Compound; Space group; Theory; 3d-projected electron count per Zn site in the occupied bands; Zn 3d-band center vs. EF (occupied states) [eV]; 3p-projected electron count per Si site in the occupied bands; Si 3p-band center vs. EF (occupied states) [eV]
MgSiZn; #216; r2SCAN meta-GGA; 10; -7.86; 4.4; -3.09